DFT results

Within DFT-HSE06, a cobalt substitutional on hafnium (Co(Hf)) in monoclinic hafnium dioxide [P21/c] (charge +2, spin 3/2, about C1 symmetry, nucleus: O with 3 Hf at 2.06 to 2.12 Å, 5.2 Å from the atom with the most spin) (remark: a lower, rearranged state exists; the ground state is unsure) is found to have a p-orbital spin population in the atom's PAW sphere of 0.078 electrons. P on Si's site next to a vacancy of O in alpha-quartz SiO2 [P3221] (charge 0, spin 1/2, about C1 symmetry, nucleus: O with 2 Si at 1.61 to 1.64 Å, 1.64 Å from the atom with the most spin, the lower in isotropic coupling's size of 2 such) was studied in DFT-HSE06, where its p-orbital spin population in the atom's PAW sphere equals 0.009 electrons. A carbon substitutional on oxygen (C(O)) in α-aluminium oxide [R-3c] (charge -1, spin 1/2, about C2 symmetry, nucleus: O with 4 Al at 1.86 to 1.94 Å, 2.9 Å from the atom with the most spin, mean of 2 alike) was studied in DFT-HSE06, where its p-orbital spin population in the atom's PAW sphere equals 0.011 electrons. An aluminum substitutional on silicon (Al(Si)) in sinoite (disilicon dinitride oxide) (charge 0, spin 1/2, about C1 symmetry, nucleus: N with 2 Si at 1.76 Å and 1 Al at 1.93 Å, with the most spin) was studied in DFT-HSE06, where its p-orbital spin population in the atom's PAW sphere equals 0.500 electrons. Within DFT-HSE06, a nitrogen substitutional on oxygen (N(O)) in B1 magnesia (charge 0, spin 1/2, about D3d symmetry, nucleus: N with 6 Mg at 2.13 to 2.14 Å, part of the defect and with the most spin) is found to have a p-orbital spin population in the atom's PAW sphere of 0.504 electrons. Hydrogen in an interstitial position (H(i)) in ordered Hf0.5Zr0.5O2 [Pc] (polar orthorhombic phase, Hf and Zr in alternate (001) planes, charge 0, spin 1/2, about C1 symmetry, nucleus: O with 1 H at 1.01 Å, 2 Hf at 2.14 to 2.31 Å and 1 Zr at 2.27 Å, 3.39 Å from the atom with the most spin) was studied in DFT-HSE06 (remark: this charge is never the stable one), where its p-orbital spin population in the atom's PAW sphere equals 0.049 electrons. Within DFT-HSE06, a vacancy–boron defect pair (V(Al)–B(Al)) in wurtzite aluminum nitride (charge 0, spin 3/2, about C1 symmetry, nucleus: N with 3 Al at 1.85 Å, 3.42 Å from the atom with the most spin) is found to have a p-orbital spin population in the atom's PAW sphere of 0.312 electrons. A zinc–aluminum defect pair (Zn(Ga)–Al(Ga)) in IGZO [P2/m] (Ga and Zn ordered in rows, charge 0, spin 1/2, about Cs symmetry, nucleus: O with 1 Al at 1.88 Å and 3 In at 2.23 to 2.27 Å, 2.6 Å from the atom with the most spin) was studied in DFT-HSE06, where its p-orbital spin population in the atom's PAW sphere equals 0.048 electrons. Within DFT-HSE06, a vacancy of N in β-Si3N4 [P63/m] (charge -2, spin 1/2, on the N site with 3 Si at a mean 1.74 Å, about Cs symmetry, nucleus: N with 3 Si at 1.70 to 1.83 Å, 1.83 Å from the atom with the most spin) is found to have a p-orbital spin population in the atom's PAW sphere of 0.030 electrons. Within DFT-HSE06, a vacancy of O next to a vacancy of Zn in wurtzite ZnO [P63mc] (charge +1, spin 1/2, about C1 symmetry, nucleus: O with 3 Zn at 1.99 to 2.00 Å, with the most spin) is found to have a p-orbital spin population in the atom's PAW sphere of 0.675 electrons. A silicon–nitrogen defect pair (Si(In)–N(O)) in c-indium sesquioxide (charge +1, spin 1/2, on the In site with 6 O at a mean 2.19 Å, about C1 symmetry, nucleus: O with 1 Si at 1.68 Å and 2 In at 2.47 to 2.48 Å, 2.74 Å from the atom with the most spin) was studied in DFT-HSE06 (remark: this charge is never the stable one), where its p-orbital spin population in the atom's PAW sphere equals 0.031 electrons.